Calculated properties

At the Boltzmann equation in PET-MAD, on a structure that the potential relaxed and DFT didn't level, CaIrAs in P213 (temperature: 300, grain: 50) shows a proportion of lattice thermal conductivity due to interband phonon tunnelling at 300 K (Boltzmann transport, machine-learned interatomic potential) of 10 %, a 4ph share of the total scattering rate of heat-carrying phonons at 300 K (phonon BTE with an ML potential) of 7 %, a κ-weighted median phonon MFP (MLIP, BTE, 300 K) of 20.7 nm and a mean phonon thermal conductivity κph at 300 K and 50 nm grain size from the Boltzmann transport equation with a machine-learned interatomic potential of 0.81 W/m-K.